Within DD-PBE0 on HSE06 geometries, the S_C-B_Si complex in 4H-SiC (P6_3mc) (4H polytype, charge 0, spin 1/2, on the hexagonal site of C and the hexagonal site of Si, about Cs symmetry, nucleus: Si with 4 C at 1.88 to 1.90 Å, 2.83 Å from the atom with the most spin) (remark: the cell is far too small for this state; sensitive to the k-mesh; the isotropic part lacks core polarization) is found to have an isotropic ²⁹Si hyperfine parameter A_iso of 4.20 MHz and an anisotropic part b of the silicon-29 hyperfine interaction (where A∥ = a + 2b) of -1.97 MHz.
The Ni_i-Sn_Si complex in Si (charge +1, spin 1/2, about Cs symmetry, nucleus: Si with 4 Si at 2.36 Å, 5.9 Å from the atom with the most spin, mean of 2 alike) was studied in hybrid DFT (HSE06) (remark: sensitive to the k-mesh; the isotropic part lacks core polarization), where its isotropic ²⁹Si hyperfine parameter A_iso equals -6.29 MHz and its anisotropic part b of the silicon-29 hyperfine interaction (where A∥ = a + 2b) equals -2.13 MHz.